DFT results

monoclinic HfO2 (P21/c), vanadium (V, which isn't a vacancy) on Hf's site, charge -2, spin 3/2, about C1 symmetry by PBEsol on HSE06 geometries -> total spin-up minus spin-down population of the Hf atoms 0.15 electrons, total spin-up minus spin-down population of the O atoms 0.32 electrons, total spin-up minus spin-down population of the V atoms 2.53 electrons